Task: estimate the G0W0 from r2SCAN result for Sn$_{4}$Sb$_{3}$ (tin antimonide) in R$\bar{3}$m (start: r²SCAN).
Answer: G0W0 quasiparticle lifetime of electrons 2 eV above the Fermi level 10.8 fs, G0W0 electron inelastic mean free path at 2 eV 16.1 nm, hot-hole lifetime at 2 eV (G0W0) 7.7 fs, hot-hole inelastic mean free path λ$_{h}$ at 2 eV from one-shot GW 7.5 nm and G0W0 electron inelastic mean free path at 5 eV 2.9 nm